HSE06 on r²SCAN geometries run on amorphous InGaZnO_x (In/Ga/Zn molar ratio 2/3/1), Ga atom (neighbours O at 1.82, 1.87 and 1.89 Å; nearest metal Zn at 2.79 Å; 2.0 Å from the defect) with the most spin in its sphere at an O vacancy (charge +1; the missing O was bonded to 1 In and 2 Ga; nearest metals In at 1.4 Å, Ga at 2.0 Å, Ga at 2.4 Å, In at 3.3 Å and Zn at 3.5 Å) (remark: a learned potential made the glass; this form is never the stable one in HSE06) finished: net s spin on the atom (in its PAW sphere) = 0.073 electrons, net p spin on the atom (in its PAW sphere) = 0.095 electrons, net d spin on the atom (in its PAW sphere) = 0.010 electrons